According to DFT-r2SCAN, high-temperature clinoenstatite (MgSiO3) (space group C2/c) (-1.5% biaxial strain in the (001) plane) has an energy relative to the unstrained cell of 3.387 meV/atom and a mean in-plane stress, positive in tension of -3.070 GPa.

At the MACE-MPA-0 (machine-learned potential) level, ordered InTe0.5S0.5 (space group No. 46) (+1% [100] uniaxial strain) (remark: doubtful: it relaxed to a cell whose proportions differ from the given one's by over 8%) shows an energy relative to the unstrained cell of 0.468 meV/atom and a uniaxial stress, positive in tension of 0.466 GPa.

At the PBE+D3(BJ) level, 3R-gallium selenide ((0001) biaxial strain, ε = -3%) shows an energy relative to the unstrained cell of 16.83 meV/atom and a mean in-plane stress, positive in tension of -3.748 GPa.

At the MACE-MPA-0 (machine-learned potential) level, CaF2-type nickel disilicide ((110) biaxial strain, ε = +2%) shows an energy relative to the unstrained cell of 6.834 meV/atom and a mean in-plane stress, positive in tension of 3.912 GPa.

According to PET-MAD-S 1.6 (machine-learned potential), Sn4CuAu3 (space group No. 10) (-2.4% equibiaxial strain in (010), other strain components zero) has an energy relative to the unstrained cell of 15.59 meV/atom and a mean in-plane stress, positive in tension of -5.048 GPa.

According to PET-OMAD-S (machine-learned potential), Ta2O5 (space group Cmmm) (-1.6% biaxial strain in the (001) plane) has an energy relative to the unstrained cell of 13.30 meV/atom and a mean in-plane stress, positive in tension of -10.09 GPa.

At the PET-MAD-S 1.6 (machine-learned potential) level, NbTaCN (space group No. 156) ((10-10) biaxial strain, ε = -3.6%) shows an energy relative to the unstrained cell of 27.72 meV/atom and a mean in-plane stress, positive in tension of -8.179 GPa.

At the PET-OMAD-S (machine-learned potential) level, ScGaAlN3 (space group P3m1) (+3.6% shear strain between [1-100] and [11-20]) shows an energy relative to the unstrained cell of 6.361 meV/atom and a shear stress of 5.877 GPa.

At the PBE+D3(BJ) level, ordered GaTe0.5Se0.5 (space group No. 160) ((0001) biaxial strain, ε = -2.25%) shows an energy relative to the unstrained cell of 8.779 meV/atom and a mean in-plane stress, positive in tension of -2.292 GPa.

According to PET-OMAD-S (machine-learned potential), Ru6Ge2Si (space group P-6) (-1% biaxial strain in the (0001) plane) has an energy relative to the unstrained cell of 3.571 meV/atom and a mean in-plane stress, positive in tension of -4.218 GPa.

According to CHGNet 0.3.0 (machine-learned potential), TiWO4 (space group No. 65) ((010) biaxial strain, ε = +3%) (remark: doubtful: it relaxed to a cell whose proportions differ from the given one's by over 8%) has an energy relative to the unstrained cell of 18.57 meV/atom and a mean in-plane stress, positive in tension of 9.176 GPa.

At the EAM (force field) level, Al4Ni2TaTi (space group No. 25) (shear strain of +0.75% between the [001] and [010] directions) (remark: doubtful: it relaxed to a cell whose proportions differ from the given one's by over 8%) shows an energy relative to the unstrained cell of 0.022 meV/atom and a shear stress of 0.048 GPa.